Calculated properties

With GGA-PBE, we obtain for Nb1 W2 [#139] (biaxially strained by -1.6% in the (001) plane) a lowest Γ-point phonon frequency excluding acoustic modes (imaginary reported as negative) of 159.6 1/cm.
Calculations on C1 N5 Nb3 Zr3 [#8] with PET-OMAD-S (machine-learned potential) yield a lowest Γ-point phonon frequency excluding acoustic modes (imaginary reported as negative) of 159.9 1/cm.
With PET-OMAD-S (machine-learned potential), we obtain for As6 B1 Ga1 In4 [#8] a lowest Γ-point phonon frequency excluding acoustic modes (imaginary reported as negative) of 38.07 1/cm.
With PET-MAD-S 1.6 (machine-learned potential), we obtain for N2 Nb1 Ru1 [#123] a lowest Γ-point phonon frequency excluding acoustic modes (imaginary reported as negative) of -218.3 1/cm.
Calculations on In2 O4 Pb1 [#9] with MACE-MPA-0 (machine-learned potential) yield a lowest Γ-point phonon frequency excluding acoustic modes (imaginary reported as negative) of 15.00 1/cm.
Calculations on MnVS4 [Cmmm] with MACE-MPA-0 (machine-learned potential) yield a lowest Γ-point phonon frequency excluding acoustic modes (imaginary reported as negative) of 39.28 1/cm.
With GGA-PBEsol, we obtain for Lu1 O3 Y1 [#156] a lowest Γ-point phonon frequency excluding acoustic modes (imaginary reported as negative) of 120.6 1/cm.
Calculations on Pt1 S2 [#164] (biaxially strained by -1% in the (0001) plane) with GFN1-xTB (tight binding) yield a lowest Γ-point phonon frequency excluding acoustic modes (imaginary reported as negative) of -273.8 1/cm.
Calculations on fluorite-type NiSi2 ([001] axis strained uniaxially by -1.5%) with GFN1-xTB (tight binding) yield a lowest Γ-point phonon frequency excluding acoustic modes (imaginary reported as negative) of 172.4 1/cm.
Calculations on Br3 F3 Sc2 [#146] with SevenNet-0+D3(BJ) (machine-learned potential) yield a lowest Γ-point phonon frequency excluding acoustic modes (imaginary reported as negative) of 57.26 1/cm.
With GGA-PBE, we obtain for ordered Ge0.75Sn0.25 [#12] a lowest Γ-point phonon frequency excluding acoustic modes (imaginary reported as negative) of 57.94 1/cm.
With rVV10, we obtain for In1 Sb1 Se3 [#160] (biaxially strained by +0.75% in the (0001) plane) a lowest Γ-point phonon frequency excluding acoustic modes (imaginary reported as negative) of 43.49 1/cm.
Calculations on CuAl5 [P-3m1] (-4.5% uniaxial strain along [0001], other dimensions held) with r²SCAN yield a lowest Γ-point phonon frequency excluding acoustic modes (imaginary reported as negative) of 37.09 1/cm.
Calculations on ordered PbS0.5Se0.5 [#166] (+4.5% equibiaxial strain in (0001), other strain components zero) with GGA-PBE yield a lowest Γ-point phonon frequency excluding acoustic modes (imaginary reported as negative) of -66.77 1/cm.
Calculations on ordered Hf0.75Zr0.25O2 [#111] with DFT-LDA yield a lowest Γ-point phonon frequency excluding acoustic modes (imaginary reported as negative) of 99.24 1/cm.
With MACE-MPA-0 (machine-learned potential), we obtain for Ca1 O4 Zn3 [#6] a lowest Γ-point phonon frequency excluding acoustic modes (imaginary reported as negative) of 81.37 1/cm.
With MACE-MPA-0+D3(BJ) (machine-learned potential), we obtain for Al1 O3 Y1 [#155] a lowest Γ-point phonon frequency excluding acoustic modes (imaginary reported as negative) of 129.3 1/cm.
Calculations on Hg3Zn3SSe5 [P3m1] with PET-OMAD-S (machine-learned potential) yield a lowest Γ-point phonon frequency excluding acoustic modes (imaginary reported as negative) of 15.33 1/cm.
With MACE-MPA-0 (machine-learned potential), we obtain for L12 ZrAl3 [Pm-3m] a lowest Γ-point phonon frequency excluding acoustic modes (imaginary reported as negative) of 195.6 1/cm.
With PET-OMat-S (machine-learned potential), we obtain for Co1 Mo2 Ni1 [#47] a lowest Γ-point phonon frequency excluding acoustic modes (imaginary reported as negative) of 106.2 1/cm.
With PET-OMat-S (machine-learned potential), we obtain for N6 Ti5 Zr1 [#12] a lowest Γ-point phonon frequency excluding acoustic modes (imaginary reported as negative) of 147.9 1/cm.
With GGA-PBEsol, we obtain for Li2SeO4 [Cmcm] (on the lattice of Li2SO4) a lowest Γ-point phonon frequency excluding acoustic modes (imaginary reported as negative) of 77.89 1/cm, an average ε∞ of 3.115 and a mean long-wavelength refractive index of 1.765.
Calculations on S3 Zr1 [#11] (biaxially strained by -1% in the (001) plane) with r2SCAN+D3(BJ) yield a lowest Γ-point phonon frequency excluding acoustic modes (imaginary reported as negative) of 83.51 1/cm.
Calculations on Ga1 In2 Sb3 [#44] with GGA-PBEsol yield a lowest Γ-point phonon frequency excluding acoustic modes (imaginary reported as negative) of 41.90 1/cm.